Pd5Pt2In2 (C2/m) was studied in DFT (r2SCAN), where its permittivity at 633 nm (ε1) equals -8.5 and its permittivity at 633 nm (ε2) equals 17.

MgHfZr (I4mm) was studied in DFT (r2SCAN), where its permittivity at 633 nm (ε1) equals -0.79 and its permittivity at 633 nm (ε2) equals 28.